First-principles data

| Compound | Symmetry | Case | Method | Remark | Result | experimental value |
|---|---|---|---|---|---|---|
| Mg3Lu3Ir2Au | P-62m, No. 189 | - | PET-MAD-S 1.6 (machine-learned potential) | - | Hill-averaged shear modulus GH 33.23 GPa; E_Hill 89.13 GPa; elastic stiffness constant C11 130.5 GPa; elastic stiffness constant C12 61.61 GPa; elastic stiffness constant C13 85.92 GPa; elastic stiffness constant C33 114.9 GPa | - |
| Au3InSbBi(100) slab | P21/m, No. 11 | 14.8-Å-thick slab | GGA-PBEsol | - | mean nearest-neighbour distance 2.775 Å; film thickness t from the outermost nuclear positions 13.05 Å; shortest interatomic distance 2.680 Å | - |
| Al2S3 (dialuminum trisulfide) | C2/m, No. 12 | (100) face, 14.9-Å-thick slab | TM | doubtful: it includes the strain energy of another functional's geometry | E_surf 0.4 J/m2 | - |
| MgPbSnSe3 | P3m1 | (11-20) surface, 4.1 Å film | LDA | - | calculated direct gap Eg,dir 1.862 eV | - |
| AgCuAl | P21/m | - | WC | - | mean density of states in a window of roughly ±0.2 eV centred on EF 0.268 states/eV per atom | - |
| LiCu2AgCl4 | I-4, No. 82 | - | r²SCAN0 | doubtful: it includes the strain energy of another functional's geometry | mixing energy relative to LiAg3Cl4 and LiCu3Cl4 in the I-42m structure 3.949 meV atom⁻¹ | - |
| Zr5Te4(001) slab | I4/m, No. 87 | 5.7-Å-thick slab | r²SCAN | - | WF 3.7 eV | - |
| HfNi2Si2 | I4/mmm | Cu substituting for Si, 1 in 10 | r²SCAN | - | mean density of states in a window of roughly ±0.4 eV centred on EF 0.582 states/eV per atom | - |
| TaRh | P4/nmm | - | r²SCAN | - | calculated energy band gap 0.0 eV | TaRh (phase not stated): band gap 0 eV (a metal, no gap) |
| TaMo3CN3 | P3m1 | Cl substituting for C, 1 in 4 | GGA-PBEsol | - | energy of substitution 3.3 eV | - |
| Ba2FeNbO6 (barium ferroniobate) | Fm-3m, No. 225 | S_{O} center, 1/24 substitution | GGA-PBEsol | not the ground state; doubtful: the moment doesn't fit the electron count, so bands are partly filled on this k-mesh | total magnetic moment per cell 19.58 Bohr magnetons; largest atomic spin magnetic moment 3.794 Bohr magnetons | - |
| ZrTiN | C2/m | (010) surface, 9.5 Å film | PET-OMat-S (machine-learned potential) | - | E_surf 2.0 J/m2 | - |
| Ta2Cr2O11 | R-3m | sheet, 2 layers | r²SCAN+rVV10 | - | conduction band minimum below the vacuum level 6.5 eV | - |
| KAg2PSe4 | I-42m | - | HSE | - | calculated direct gap Eg,dir 2.059 eV; directionally averaged hole effective mass (harmonic mean) 0.520 m_0 | - |
| TaNb2VC2 | P3m1, No. 156 | - | MACE-MPA-0 (machine-learned potential) | - | lowest q = 0 optical phonon frequency ν_opt (minus sign if imaginary) 62.97 cm^-1 | - |
| Zn3HgS2Se2 | C2 | - | MACE-MPA-0 (machine-learned potential) | - | transverse sound velocity vt of the polycrystalline aggregate 2.089 km s⁻¹; Debye temperature derived from elastic moduli 243.2 K | - |
| RbLiPdF6(11-20) slab | P312, No. 149 | 7.9-Å-thick slab | HSE | - | calculated energy band gap 0.8 eV | - |
| Sn5Ge6C | Cm, No. 8 | - | GGA-PBEsol | - | mean density of states in a window of roughly ±0.4 eV centred on EF 0.159 states/eV per atom | - |
| TiV5Pd2 | P-4m2, No. 115 | Sc_{Ti} center, 1/4 substitution | HSE | - | mean density of states in a window of roughly ±0.4 eV centred on EF 0.761 states/eV per atom | - |
| TaWMo2P4(11-20) slab | P3m1, No. 156 | 8.1-Å-thick slab | vdW-DF3-opt1 | - | mean density of states in a window of roughly ±0.2 eV centred on EF 0.831 states/eV per atom | - |
| CuTiGe | P63mc, No. 186 | - | HSE | doubtful: it includes the strain energy of another functional's geometry | E_f -0.4 eV atom⁻¹ | - |
| Pb8Te(001) slab | I4/mmm, No. 139 | 7.5-Å-thick slab | LDA | doubtful: it includes the strain energy of another functional's geometry | E_surf 0.5 J/m2 | - |
| RuRh2(11-20) slab | P-3m1, No. 164 | 4.0-Å-thick slab | optB86b-vdW | - | WF 4.7 eV | - |
| MoPt4 | I4/mmm | (110) surface, 7.7 Å film | HSE | - | WF 5.1 eV | - |